Calculated properties

Cs2MnSe2 in Ibam
functional: TASK
magnetization M: 1.00 μB/atom

Pt2MnGa in Fm-3m
functional: DFT-PBE
magnetization M: 1.03 μB/atom

tetragonal WRu2Co intermetallic in P4/mmm, #123, in the TaRu2Co lattice
functional: rSCAN
magnetization M: 0.11 μB/atom

tetragonal potassium copper vanadium nitride KCuVN2 in P-4m2, #115, uniaxially strained by +2% along [110]
functional: DFT-PBEsol
magnetization M: 0.19 μB/atom

cubic rubidium thallium chromium fluoride Rb2TlCrF6 in Fm-3m, #225
functional: DFT (r2SCAN)
magnetization M: 0.30 μB/atom

rhombohedral nickel bismuth hafnium oxide NiBi2HfO6 in R3, #146
functional: PBEsol+U
magnetization M: 0.20 μB/atom

tetragonal TiCo2Al intermetallic in P4/mmm, #123, +2% biaxial (001) strain at constant perpendicular cell length
functional: DFT-PBE
magnetization M: 0.26 μB/atom
expt.: unstrained TiCo2Al (L2_1, Fm-3m): saturation moment per atom = 0.175 μB

CaCu5-type lanthanum pentanickel in P6/mmm, #191, ε_biax = -0.5% in the (0001) plane
functional: DFT (LDA)
magnetization M: 0.21 μB/atom

VFe3N in P4/mmm
functional: DFT (LDA)
magnetization M: 0.54 μB/atom

orthorhombic FePt2Ni intermetallic in Cmmm, #65, ε_biax = +1% in the (001) plane
functional: DFT-PBE
magnetization M: 0.00 μB/atom

tetragonal potassium cobalt manganese arsenide KCoMnAs2 in I-4m2, #119
functional: DFT-PBE
remark: doubtful
magnetization M: 0.29 μB/atom

trigonal chromium hafnium niobium nitride CrHf4NbN6 in P-3m1, #164, uniaxially strained by +1.2% along [0001]
functional: DFT-PBEsol
magnetization M: 0.15 μB/atom